Computed values

r²SCAN+D3(BJ) run on Nb2TiC3 [C2/m], (010) surface, 14.0 Å film finished: near-Fermi-level density of states (DOS, window half-width ≈ 0.2 eV) = 0.339 states/eV per atom
LDA run on Hf₄GePN₂ [P6̄m2] finished: near-Fermi-level density of states (DOS, window half-width ≈ 0.2 eV) = 0.270 states/eV per atom
PBEsol run on Ti2TaGe2 [P4/mbm], (100) surface, 13.5 Å film finished: near-Fermi-level density of states (DOS, window half-width ≈ 0.2 eV) = 0.786 states/eV per atom
PBEsol run on W₄Mo₃ [R3m], (112̄0) face, thickness t = 4.4 Å finished: near-Fermi-level density of states (DOS, window half-width ≈ 0.2 eV) = 1.015 states/eV per atom
r²SCAN+SOC run on Ta3W2Mo [P2/m] finished: near-Fermi-level density of states (DOS, window half-width ≈ 0.2 eV) = 0.728 states/eV per atom
HSE06 run on CaLa2Pt2 [P4/mbm], (100) surface, 4.0 Å film finished: near-Fermi-level density of states (DOS, window half-width ≈ 0.2 eV) = 0.768 states/eV per atom
PBEsol run on FeCo₇ [P6̄m2], (112̄0) face, thickness t = 6.1 Å finished: near-Fermi-level density of states (DOS, window half-width ≈ 0.2 eV) = 0.983 states/eV per atom, spin polarization around the Fermi energy = -64.58 %, max. atomic spin moment ms = 2.905 μ_B
WC run on CaPd₂InGa [P4/nmm], (100) face, thickness t = 8.7 Å finished: near-Fermi-level density of states (DOS, window half-width ≈ 0.2 eV) = 0.500 states/eV per atom